First-principles data

Compound; Space group; Case; Theory; Theoretical band gap [eV]
C2H10N2OSe3W; P21/c; at the lattice parameters of C2H10N2OS3W; rSCAN; 2.19
Ga2Al2NAs3; P3m1; -; HSE06; 0.00
Al6Rh2NiCo2Ru; Pmm2; -; HSE06; 0.00
Ag3Zr; Pm-3m; at the lattice parameters of VAg3; HSE06; 0.00